| formula | symmetry | theory | remark | result |
|---|---|---|---|---|
| Li3BaSr2P3 | R32 | GAM | - | me* 0.13 mₑ |
| ScYTa2O8 | P2 | N12 | doubtful: it includes the strain energy of another functional's geometry | ΔEf -3.2 eV atom⁻¹ |
| NaLi2YP2 | P-3m1 | DFT (LDA) | - | mean atomic volume 17 A^3/atom |
| NaLaTe2 | R-3m | DFT (LDA) | - | calculated minimum direct band gap 1.945 eV |